bare TiN(100) versus amorphous SiO2 with 4.1 OH per nm², initial uptake of (1-ethyl-1,4-cyclohexadiene)(ethylbenzene)ruthenium after the inhibitor butanethiol (100 Pa; a full layer wherever it stays), 10 Pa precursor partial pressure | transition-state theory on optB88-vdW//r2SCAN+rVV10 (no better than guessing on published processes) (remark: r2SCAN+rVV10 missed its lab check on sticking probabilities; first steps on ideal surfaces, not a film's selectivity; one patch of a glass that a learned potential made; the limits are for a further step that takes 1 s or no time; the reference surface relaxed to a lower form; the slab has a lower form; this approach missed its lab check on selectivity; uptake on SiO2 is rough; uptake on TiN(100) may be too low) | lower bound of log10 of the TiN(100)-to-SiO2 uptake-rate ratio at 250 °C: -62.8 | lower bound of log10 of the TiN(100)-to-SiO2 uptake-rate ratio at 350 °C: -53.5 | upper bound of the log10 uptake-rate ratio of TiN(100) to SiO2 at 250 °C: -58.2 | upper bound of the log10 uptake-rate ratio of TiN(100) to SiO2 at 350 °C: -47.7